DFT results

compound & space group & case & functional & remark & result \\
\hline
Nb₆FeSn₂ & P31m & Pb substitutional on Sn, 1 in 6 & SOGGA11 & - & DOS within ~0.4 eV of EF 0.816 states/eV per atom \\
RhCu₂ & P3̄m1 & - & rev-vdW-DF2 & - & DOS within ~0.4 eV of EF 0.770 states/eV per atom \\
SrRh₂P₂ & I4/mmm & neutral P interstitial, 25-atom cell & TPSS & - & DOS within ~0.4 eV of EF 0.630 states/eV per atom \\
CoPdZn₆ & P4/mmm & neutral Co-site vacancy, 32-atom cell & TASK & - & DOS within ~0.4 eV of EF 0.388 states/eV per atom \\
Cu₇Al₆ & R3̄m & Pd substitutional on Cu (12-fold site), 1 in 28 & DFT-PBEsol & doubtful & DOS within ~0.4 eV of EF 0.305 states/eV per atom \\
δ′-NbN & - & - & r²SCAN+D3(BJ)+SOC & - & DOS within ~0.4 eV of EF 0.187 states/eV per atom \\
TiGaAl & I4₁/amd & - & DFT (LDA) & - & DOS within ~0.4 eV of EF 0.449 states/eV per atom \\
Ta₂Nb₄MoC₇ & R3̄m & B substitutional on C (site 2 of 4), 4.76% B & DFT-PBEsol & - & DOS within ~0.4 eV of EF 0.383 states/eV per atom \\
Sn₂Ge₅ & P1̄ & Sb substitutional on Ge (site 2 of 5), 1 in 20 & DFT-HSE06 & - & DOS within ~0.4 eV of EF 0.149 states/eV per atom \\
La2Ni4GaSi3 & P-4m2 & neutral Ga-on-Si antisite (4-fold site), 30-atom cell & DFT-PBEsol & - & DOS within ~0.4 eV of EF 0.730 states/eV per atom \\
NbMoSeTe3 & P3m1 & - & BEEF-vdW & - & DOS within ~0.4 eV of EF 0.572 states/eV per atom \\
Ti2VMo2 & R-3m & - & DFT-r2SCAN & - & DOS within ~0.4 eV of EF 1.157 states/eV per atom \\
La₂Co₃PtAs₄ & P4̄m2 & - & DFT-PBEsol & - & DOS within ~0.4 eV of EF 0.549 states/eV per atom; near-EF spin polarization -6.07 %; largest on-site spin moment 1.108 μB \\
CaMgAg₄ & F4̄3m & Au substitutional on Mg, 1 in 4 & DFT-HSE06 & - & DOS within ~0.4 eV of EF 0.362 states/eV per atom \\
TiNbW₄N₆ & Pmm2 & neutral Ti-site vacancy, 48-atom cell & DFT-HSE06 & - & DOS within ~0.4 eV of EF 0.279 states/eV per atom \\
Nb₄InGaB₂ & P6̄m2 & - & vdW-DF-cx & - & DOS within ~0.4 eV of EF 0.339 states/eV per atom \\